Calculated properties

At the PET-OMat-S (machine-learned potential) level, Mo (biaxially strained by -0.8% in the (001) plane) shows an energy difference ΔE with respect to the unstrained lattice of 3.089 meV/atom and an average in-plane stress (σxx + σyy)/2 (tensile > 0) of -3.961 GPa.
At the PET-OMat-S (machine-learned potential) level, ordered Mg0.5Zn0.5S0.5Se0.5 in P3m1 (-1.5% biaxial strain parallel to (0001), zero out-of-plane strain) shows an energy difference ΔE with respect to the unstrained lattice of 4.129 meV/atom and an average in-plane stress (σxx + σyy)/2 (tensile > 0) of -1.954 GPa.
At the AM05 level, wurtzite ZnS in P63mc (+1% uniaxial strain along [0001]) shows an energy difference ΔE with respect to the unstrained lattice of 0.667 meV/atom and a σ (uniaxial, tension positive) of 1.274 GPa.
According to SevenNet-l3i5 (machine-learned potential), ordered Mg0.5Hg0.5S in P-4m2 (+2% biaxial strain parallel to (001), zero out-of-plane strain) has an energy difference ΔE with respect to the unstrained lattice of 6.098 meV/atom and an average in-plane stress (σxx + σyy)/2 (tensile > 0) of 1.878 GPa.
At the DFT (PBE) level, CdTe (+1.5% biaxial strain parallel to (001), zero out-of-plane strain) shows an energy difference ΔE with respect to the unstrained lattice of 3.820 meV/atom and an average in-plane stress (σxx + σyy)/2 (tensile > 0) of 1.077 GPa.
According to DFT (PBE), Mg3NF3 in Pm-3m (biaxially strained by -1.2% in the (111) plane) has an energy difference ΔE with respect to the unstrained lattice of 2.466 meV/atom and an average in-plane stress (σxx + σyy)/2 (tensile > 0) of -2.889 GPa.
According to MEAM (force field), AlN (biaxially strained by +0.5% in the (0001) plane) has an energy difference ΔE with respect to the unstrained lattice of 0.578 meV/atom and an average in-plane stress (σxx + σyy)/2 (tensile > 0) of 1.746 GPa.
According to PET-OMAD-S+D3(BJ) (machine-learned potential), AlInO3 in R3m (biaxially strained by -1% in the (0001) plane) has an energy difference ΔE with respect to the unstrained lattice of 2.460 meV/atom and an average in-plane stress (σxx + σyy)/2 (tensile > 0) of -3.745 GPa.
At the r2SCAN meta-GGA level, rock-salt ScN in Fm-3m (biaxially strained by -2.4% in the (001) plane) shows an energy difference ΔE with respect to the unstrained lattice of 21.06 meV/atom and an average in-plane stress (σxx + σyy)/2 (tensile > 0) of -13.10 GPa.
At the DFT (PBEsol) level, ordered In0.5Al0.5P in P-4m2 (under uniaxial strain of -1.2% in the [100] direction) shows an energy difference ΔE with respect to the unstrained lattice of 1.090 meV/atom and a σ (uniaxial, tension positive) of -1.272 GPa.
At the PET-MAD-S 1.6+D3(BJ) (machine-learned potential) level, rock-salt SrS in Fm-3m (+4.5% biaxial strain in the (111) plane) shows an energy difference ΔE with respect to the unstrained lattice of 30.96 meV/atom and an average in-plane stress (σxx + σyy)/2 (tensile > 0) of 3.857 GPa.
At the PET-MAD-S 1.6 (machine-learned potential) level, CuAu-ordered Ga0.5Al0.5N in P-4m2 (biaxially strained by -1% in the (001) plane) shows an energy difference ΔE with respect to the unstrained lattice of 2.002 meV/atom and an average in-plane stress (σxx + σyy)/2 (tensile > 0) of -2.979 GPa.
According to MACE-MPA-0 (machine-learned potential), Li3Sb in Fm-3m (under uniaxial strain of -0.8% in the [110] direction) has an energy difference ΔE with respect to the unstrained lattice of 0.233 meV/atom and a σ (uniaxial, tension positive) of -0.529 GPa.
According to DFT (PBE), Zn2SSe in P-4m2 (-2% biaxial strain in the (001) plane) has an energy difference ΔE with respect to the unstrained lattice of 4.959 meV/atom and an average in-plane stress (σxx + σyy)/2 (tensile > 0) of -1.753 GPa.
At the GFN1-xTB (tight binding) level, B3 AlP (under uniaxial strain of +1.6% in the [001] direction) shows an energy difference ΔE with respect to the unstrained lattice of 1.176 meV/atom and a σ (uniaxial, tension positive) of 1.095 GPa.
At the DFT (PBEsol) level, Ga3NP2 in I-4m2 (biaxially strained by +0.75% in the (001) plane) shows an energy difference ΔE with respect to the unstrained lattice of 0.623 meV/atom.